{"compound": "pyrochlore Ca2O7Sb2", "system": "antimony-site germanium (Ge_Sb), 1 in 8", "method": "r2SCAN", "a-axis lattice constant [Å]": 10.29, "doped-site bond distance d_avg, averaged over the 6 nearest neighbours [Å]": 1.914, "change in average atomic volume [%]": -1.467}
{"compound": "Au2GeSb", "space_group": "Pmmn, #59", "method": "PET-MAD-S 1.6 (machine-learned potential)", "volume per atom [A^3/atom]": 21.6}
{"compound": "Al3CoNiPtZr3", "space_group": "P3, #143", "system": "neutral zirconium vacancy (V_Zr), 27-atom cell", "method": "PBEsol", "density of states within about 0.4 eV of the Fermi energy [states/eV per atom]": 0.612}
{"compound": "Pb4Se3Sn4Te5", "space_group": "Cm, #8", "system": "lead-site bismuth (Bi_Pb) (site 1 of 3), 1 in 8", "method": "vdW-DF2", "remark": "doubtful: it includes the strain energy of another functional's geometry", "ΔE_sub [eV]": 1.25}
{"compound": "CIrPdY2", "space_group": "P4/mmm, #123", "system": "yttrium-site lutetium (Lu_Y), 1 in 12", "method": "PBEsol", "ΔE_sub [eV]": 0.03}
{"compound": "Cl3KNi", "space_group": "C2/m, #12", "method": "PBEsol", "remark": "doubtful: the gap is so narrow that the bands may be crossed or inverted", "calculated band-gap energy [eV]": 0.03}
{"compound": "AlAs4BGa2", "space_group": "Cm, #8", "system": "(010) surface plane, 7.7 Å film", "method": "HSE06", "conduction band minimum below the vacuum level [eV]": 4.08}
{"compound": "BaSn2Te3", "space_group": "Pmc21, #26", "system": "neutral antisite tin on the tellurium sublattice (Sn_Te) (next to 2 Ba and 4 Sn), 24-atom cell, from the pure elements", "method": "HSE06", "remark": "doubtful: it includes the strain energy of another functional's geometry", "formation energy [eV]": 2.43}
{"compound": "B3BrCl2O9Sn6", "space_group": "R3, #146", "method": "LAK", "hole conductivity effective mass (directional harmonic mean) [m_0]": 1.157, "energy relative to the composition-weighted average of Sn2BO3Br and Sn2BO3Cl in their P321 forms [meV/atom]": 1.980}
{"compound": "Cu5Ga4Mg2", "space_group": "Fmmm, #69", "system": "neutral copper vacancy (V_Cu) (site 3 of 3), 33-atom cell", "method": "PBEsol", "density of states within about 0.4 eV of the Fermi energy [states/eV per atom]": 0.287}
{"compound": "S3Se3TiZr2", "space_group": "Cm, #8", "system": "2D sheet, 2 layers", "method": "LDA", "E_vac − E_VBM [eV]": 5.81}
{"compound": "Y4Sb3Te", "space_group": "Cmmm", "method": "HSE06", "calculated band-gap energy [eV]": 0.00}
{"compound": "Al3Co2Ti3", "space_group": "P-62m, #189", "method": "vdW-DF-cx", "density of states within about 0.2 eV of the Fermi energy [states/eV per atom]": 0.503}
{"compound": "GeSc2", "space_group": "P4/nmm, #129", "system": "(100) surface plane, 10.1 Å film", "method": "r2SCAN", "average distance from each atom to its closest neighbor [Å]": 2.755, "z_max − z_min of the slab's atomic positions [Å]": 8.654, "minimum nearest-neighbour distance [Å]": 2.662}
{"compound": "GaGe3Te4Y8", "space_group": "R-3m, #166", "system": "germanium-site silicon (Si_Ge), 1 in 6", "method": "PBEsol", "density of states within about 0.4 eV of the Fermi energy [states/eV per atom]": 0.436}
{"compound": "Ca2PbSrTe4", "space_group": "P2/m, #10", "system": "tellurium-site bismuth (Bi_Te) (next to 3 Ca, 1 Pb and 2 Sr), 1 in 16", "method": "BEEF-vdW", "net spin magnetic moment per cell [Bohr magnetons]": 0.999, "maximum local spin moment [Bohr magnetons]": 0.278}
{"compound": "B6HfNbSc", "space_group": "P-6m2, #187", "method": "r2SCAN", "vt (polycrystal) [km s⁻¹]": 5.821, "Debye temperature derived from elastic moduli [K]": 893.8}
{"compound": "CaP2Pd4", "space_group": "P42/mnm, #136", "system": "(001) surface plane, 9.2 Å film", "method": "r2SCAN", "γ_surf [J/m2]": 1.29}
{"compound": "GaNiPdSc", "space_group": "F-43m, #216", "method": "HSE06", "density of states within about 0.4 eV of the Fermi energy [states/eV per atom]": 0.426}
{"compound": "Ag3Sn", "system": "slab cut parallel to the (0001) plane, about 7 Å thick", "method": "PBEsol+D3", "remark": "doubtful", "density of states within about 0.2 eV of the Fermi energy [states/eV per atom]": 0.326}
{"compound": "Sr2AgGeSi2", "space_group": "Fmmm", "system": "neutral O interstitial, 24-atom cell", "method": "HISS", "remark": "doubtful: the average over energy may be far from the value at the Fermi level itself, and can even change the other way", "density of states within about 0.4 eV of the Fermi energy [states/eV per atom]": 0.145}
{"compound": "Cl2Cs2I2Sn", "space_group": "I4/mmm, #139", "method": "PBEsol", "hole conductivity effective mass (directional harmonic mean) [m_0]": 0.222, "G_VRH [GPa]": 6.18, "Hill Young's modulus EH [GPa]": 16.40, "single-crystal elastic constant C11 [GPa]": 39.60, "single-crystal elastic constant C12 [GPa]": 9.34}
{"compound": "GeO2", "space_group": "I-4, #82", "system": "oxygen-site phosphorus (P_O) (site 2 of 2), 1 in 24", "method": "LDA", "calculated energy gap between occupied and unoccupied states [eV]": 0.853}
{"compound": "Al3PAs2", "space_group": "Imm2", "system": "(010) surface, 6.0 Å film", "method": "PBEsol", "calculated minimum direct band gap [eV]": 0.484}